Simulation summary

[r2SCAN] ordered HfS1.5Se0.5 (R3m), on the lattice of Mo2S3Se: D(E) averaged from about 0.4 eV below to about 0.4 eV above EF = 0.384 states/eV per atom
[MACE-MPA-0 (machine-learned potential)] NaCu2VSe4 (P-42m): lowest zone-centre optic mode frequency (negative when imaginary) = 55.49 cm⁻¹
[HSE06+BSE] AgBC4N4 (P-43m), +0.8% uniaxial strain along [001]: ground-state direct-exciton binding energy = 1.943 eV, spectral position of the lowest-energy bright exciton = 4.314 eV, refractive index n at 589 nm with electron-hole interaction = 1.711
[SevenNet-0+D3(BJ) (machine-learned potential)] MgSc2O4 (Cmce): formation energy per atom = -3.22 eV per atom